Formula, Space group, System, Functional, Remark, Result
diamond cubic Si, Fd-3m, "N on Si's site next to Se on Si's site, net spin 0 μB at charge +1 and 1 μB at charge 0", DD-r2SCAN, depends on the cell's size; such values missed their lab check, vertical emission energy if radiative (electron capture at charge +1) 0.13 eV; vertical photoionization energy (electron release from charge 0) 0.17 eV; vertical emission energy if radiative (hole capture at charge 0) 0.98 eV; vertical photoionization energy (hole release from charge +1) 1.02 eV
4H-SiC, P63mc, "B on Si's site next to Mg on Si's site, on the quasi-cubic site of Si and the quasi-cubic site of Si, net spin 2 μB at charge +1 and 3 μB at charge 0", HISS, the spin is unsure; a lower electronic state was found; such values missed their lab check, vertical emission energy if radiative (electron capture at charge +1) 0.75 eV; vertical photoionization energy (hole release from charge +1) 2.93 eV
m-hafnium(IV) oxide, -, "Mg substituting for Hf next to Ti substituting for Hf (MgHf–TiHf), net spin 0 μB at charge 0 and 1 μB at charge -1, in a metastable form at charge -1", DD-r2SCAN, one charge is never the lowest (negative U); such values missed their lab check, vertical emission energy if radiative (electron capture at charge 0) 1.37 eV; vertical photoionization energy (electron release from charge -1) 3.70 eV
ordered Hf₀.₅Zr₀.₅O₂, No. 7, "O monovacancy next to a Zr monovacancy (VO–VZr), on the O site with 2 Hf + 1 Zr neighbours at a mean 2.11 Å, net spin 1 μB at charge +1 and 0 μB at charge 0, in a metastable form at charge 0", DD-r2SCAN, the host also self-traps holes; such values missed their lab check, vertical emission energy if radiative (hole capture at charge 0) 0.34 eV; vertical photoionization energy (hole release from charge +1) 3.55 eV
wurtzite gallium mononitride, No. 186, "Fe substituting for Ga next to a H interstitial (Fe_Ga–Hᵢ), net spin 5 μB at charge +1 and 4 μB at charge 0, in a metastable form at charge +1", r2SCAN meta-GGA, such energies were too low in their lab check, vertical emission energy if radiative (electron capture at charge +1) 0.41 eV; vertical photoionization energy (electron release from charge 0) 2.21 eV; vertical emission energy if radiative (hole capture at charge 0) 0.15 eV; vertical photoionization energy (hole release from charge +1) 1.96 eV